First-principles data

When Ba₃HfTi₂O₉ (space group #194) is calculated with r2SCAN, the volume is 13.9 Å^3/atom.
When TlFe(SeO4)2 (space group P-3m1) is calculated with r2SCAN, the calculated density is 4.58 g/cm³ and the atomisation energy per atom is 3.78 eV atom⁻¹.
We ran r2SCAN+D4 on PH₃S (space group #2) and found that its ΔEf is -0.08 eV atom⁻¹.
We ran r2SCAN+rVV10 on W₂Mo₂O₁₁Cl₂ (space group #5) and found that its magnetic moment is 0.00 Bohr magnetons per atom.
We ran r2SCAN+U+rVV10 on Cs₂NiCl₅ (space group #123) and found that its volume is 31.1 Å^3/atom.
We ran r2SCAN on TaFeAs (space group #62) and found that its volume is 13.8 Å^3/atom.
When CsInBr₂ (space group #38) is calculated with r2SCAN, the calculated density is 4.43 g/cm³, the energy relative to competing phases is 44 meV per atom and the atomisation energy per atom is 2.80 eV atom⁻¹.
We ran HSE06 on LiCrGeO4 (space group P-4m2) and found that its volume is 9.8 Å^3/atom.
When Ni(NH₃)₂I₂ (space group #44) is calculated with r2SCAN+rVV10, the calculated minimum direct band gap is 1.41 eV.
When NaYCl₄ (space group #13) is calculated with PBE, the shear modulus μ is 8 GPa and the Young's modulus E is 21 GPa.
When Zr₂MnIrSi₂ (space group #31) is calculated with r2SCAN, the calculated density is 8.36 g/cm³, the energy relative to competing phases is 13 meV per atom, the atomisation energy per atom is 6.16 eV atom⁻¹ and the DOS(EF) is 0.51 per eV per atom.
We ran r2SCAN on Ba₇Ir₆O₁₉ (space group #12) and found that its max. atomic moment is 0.28 μB, its μ0M is 0.00 T and its energy advantage of parallel spin alignment over the best alternative arrangement is -7 meV per magnetic atom.
When NbTc₂Ge (space group #225) is calculated with r2SCAN, the ΔEf is -0.32 eV atom⁻¹.
We ran PBE on ScPdIn (space group P-62m) and found that its volume is 19.8 Å^3/atom.
We ran r2SCAN on Li3RhH6 (space group P21/c) and found that its calculated minimum direct band gap is 4.01 eV.
When Sr₃YbLu₈O₁₆ (space group #6) is calculated with HSE06, the magnetic moment is 0.00 Bohr magnetons per atom.